Simulation summary

Task: estimate the vdW-DF3-opt2 result for AlCuTi (Immm) (constrained to the TiAuAl lattice).
Answer: near-Fermi-level density of states (DOS, window half-width ≈ 0.2 eV) 0.983 states/eV per atom

Q: What does DFT-LDA give for Ba2Ag (I4/mmm)?
A: The ΔHf is -0.2 eV per atom.

Q: What does rVV10 give for Ta2Se (P4/nmm)?
A: The near-Fermi-level density of states (DOS, window half-width ≈ 0.2 eV) is 0.710 states/eV per atom.

Q: What does DFT (PBEsol) give for Ba3O2Te (P-3m1)?
A: The ΔHf is -2.2 eV per atom.

Task: estimate the LAK result for Ti6Se5O (P-62m) (remark: doubtful: it includes the strain energy of another functional's geometry).
Answer: ΔHf -1.2 eV per atom

Task: estimate the PBEsol0 result for MgLi2C2O6 (R-3m).
Answer: atomic volume 10 Å³/atom

Q: What does r2SCAN meta-GGA give for NbHf3C4 (Pmmm)?
A: The Debye temperature ΘD from the average sound velocity is 605.2 K.

Task: estimate the HSE06 hybrid DFT result for BiInNb6 (Pm-3).
Answer: atomic volume 19 Å³/atom

Q: What does HSE06 hybrid DFT give for InScSe2 (P6_3/mmc) (remark: without LO-TO splitting)?
A: The top zone-centre optical mode is 302 cm^-1.

Task: estimate the N12 result for Ga6CdZn2Hf3 (C2/m).
Answer: atomic volume 17 Å³/atom

Task: estimate the DFT-LDA result for Ta2NiAl3 (P63/mmc).
Answer: near-Fermi-level density of states (DOS, window half-width ≈ 0.4 eV) 0.436 states/eV per atom

Q: What does DFT (PBEsol) give for Zn3Hf (Pm-3m) (constrained to the NbZn3 lattice)?
A: The theoretical bandgap is 0.0 eV.

Q: What does r2SCAN meta-GGA give for ordered ZnS0.25Se0.75 (Cm) (-0.5% equibiaxial strain in (001))?
A: The strain energy per atom is 0.359 meV atom⁻¹ and the mean in-plane stress (negative in compression) is -0.528 GPa.

Task: estimate the MACE-MPA-0 (machine-learned potential) result for CuScMg (P-62m).
Answer: atomic volume 19 Å³/atom

Task: estimate the DFT (PBEsol) result for Zn2CaSrSi2 (P-3m1).
Answer: basal-plane ρλ 51.39 10⁻¹⁶ Ω m², ρ0λ along c 83.09 10⁻¹⁶ Ω m², Poisson's ratio (Hill) 0.193, polycrystalline longitudinal sound velocity 5.366 km s⁻¹, vt (polycrystal) 3.309 km s⁻¹ and Debye temperature ΘD from the average sound velocity 389.7 K

Task: estimate the MACE-MPA-0 (machine-learned potential) result for InSrNaF6 (P312).
Answer: atomic volume 17 Å³/atom

Task: estimate the SevenNet-0 (machine-learned potential) result for CuAuRb2Se2 (C2/m).
Answer: wavenumber of the lowest-lying optical phonon at the Brillouin zone centre (negative if imaginary) 29.66 cm^-1

Task: estimate the PET-MAD-S 1.6 (machine-learned potential) result for ordered Ge0.75Sn0.25 (P-6m2).
Answer: ΔHf 0.1 eV per atom

Task: estimate the HSE06 hybrid DFT result for ZnCdSi2SbP3 (P1) (pressure: 2 GPa).
Answer: largest Si–ligand distance in the first coordination shell 2.518 Å and (V − V0)/V0 -2.461 %

Task: estimate the DFT (PBEsol) result for ZnHgSeTe (R3m).
Answer: atomic volume 28 Å³/atom

Q: What does rMS-RPBEl give for CdAsS2Br (C2/m) (remark: doubtful: it relaxed to a cell whose proportions differ from the given one's by over 8%)?
A: The ΔHf is -0.3 eV per atom.

Q: What does HSE06 hybrid DFT give for Cu2BiYO4 (P-3m1) ((1,1) superlattice)?
A: The atomic volume is 16 Å³/atom.

Task: estimate the PET-MAD-S 1.6+D3(BJ) (machine-learned potential) result for Ga4TeSeS2 (R3m).
Answer: stiffness matrix element C44 10.71 GPa and Poisson's ratio (Hill) 0.245

Q: What does HSE06+D3 give for BSeCl (Amm2)?
A: The theoretical bandgap is 2.9 eV.